First-principles data

Compound & Space group & Case & Theory & Remark & Result \\
\hline
Co2Pt6Ni & Fmmm & neutral Co-on-Pt antisite (next to 2 Co, 2 Ni and 8 Pt), 27-atom cell & DFT (PBEsol) & - & DOS near EF (about ±0.4 eV) 1.129 states/eV per atom; spin polarisation near the Fermi level -42.29 %; net spin magnetization integrated over the cell 22.51 Bohr magnetons; maximum site-projected spin moment 2.035 Bohr magnetons \\
Ag4Zn3 & I4/mmm, #139 & V(Zn)^{0} center (next to 8 Ag and 4 Zn), 35-atom simulation cell, Zn-rich chemical potentials & PET-MAD-S 1.6 (machine-learned potential) & doubtful: it relaxed to a cell whose proportions differ from the given one's by over 8% & defect formation energy 0.7 eV \\
Ag2Au2AsF & Fdd2, #43 & (010) surface, film 3.6 angstroms in thickness & HSE06 hybrid DFT & - & conduction band minimum below the vacuum level 3.5 eV \\
CoPd3 & P4/mmm, #123 & (110) surface, film 3.8 angstroms in thickness & r2SCAN meta-GGA & doubtful & spin polarisation near the Fermi level -68.68 % \\
CaAs2 & Pnma & - & r2SCAN meta-GGA & - & unit cell dimension a 6.955 Å; lattice parameter b 3.776 Å; cell parameter along the c axis 10.58 Å; density 4.542 g/cm3; average nearest-neighbor distance 2.698 Å; minimum atomic pair distance r_min 2.507 Å \\
zinc-blende ZnPo & - & V(Po)^{0} center, 32-atom simulation cell, Po-rich chemical potentials & r2SCAN+D3(BJ)-ATM & - & defect formation energy 3.2 eV \\
Bi2SSe2 & Pnma & - & HISS & - & calculated minimum direct band gap 1.884 eV \\
AuGaTe2 & P1 & - & HSE06+D3(BJ) & - & calculated widest gap in the density of states around EF 0.676 eV; calculated HOMO-LUMO gap 0.676 eV \\